First-principles data

O-vacancy defect in low-density a-InGaZnO4 (5.24 g cm⁻³), structure 2, 168 atoms per cell by DD-PBE0 + transition-state theory with r2SCAN prefactors (remark: a learned potential made the glass; not checked against measurements) -> log10 of the defect's diffusivity in cm²/s (charge +2, at 100 °C) -22.7, log10 of the defect's diffusivity in cm²/s (charge +2, at 200 °C) -18.3, log10 of the defect's diffusivity in cm²/s (charge +2, at 300 °C) -15.5, log10 of the defect's diffusivity in cm²/s (charge +2, at 400 °C) -13.6